Task: estimate the r2SCAN+U with 3 eV on V result for a VSi2O6(110) slab in C2/c, No. 15 (on: anion, u: V 3).
Answer: ΔE_H* (anion site) -1.00 eV